DFT results

We ran HSE06 on NaLiFeCl4 (sodium lithium iron chloride) in Imma and found that its theoretical Eg is 3.71 eV.